Simulation summary

Q: What does DFT (PBEsol) give for Mo$_4$NiW [P$\bar{1}$, triclinic]?
A: The θ$_D$ from the mean sound velocity is 380.1 K.

Q: What does DFT (PBEsol) give for Mo$_{13}$W$_2$ [P$\bar{1}$, triclinic]?
A: The θ$_D$ from the mean sound velocity is 448.6 K.

Q: What does DFT (PBEsol) give for Br$_2$Cl$_4$Cs$_2$Zr [C2/m, monoclinic]?
A: The θ$_D$ from the mean sound velocity is 125.2 K.

Task: estimate the DFT (PBEsol) result for AsLa$_2$Te [R$\bar{3}$m, rhombohedral].
Answer: θ$_D$ from the mean sound velocity 247.3 K

Q: What does PET-OMAD-S (machine-learned potential) give for Al$_2$In$_3$Te$_6$Y [C2/m, monoclinic]?
A: The θ$_D$ from the mean sound velocity is 184.9 K.

Task: estimate the hybrid DFT (HSE06) result for BeSeTe$_2$Zn$_2$ [Cm, monoclinic].
Answer: θ$_D$ from the mean sound velocity 267.9 K

Task: estimate the DFT (r2SCAN) result for Mg$_5$Ni$_4$Sr$_2$Zn [Cmmm, orthorhombic].
Answer: θ$_D$ from the mean sound velocity 322.2 K

Q: What does GFN1-xTB (tight binding) give for BGa$_3$P$_4$ [Pmm2, orthorhombic]?
A: The θ$_D$ from the mean sound velocity is 422.5 K.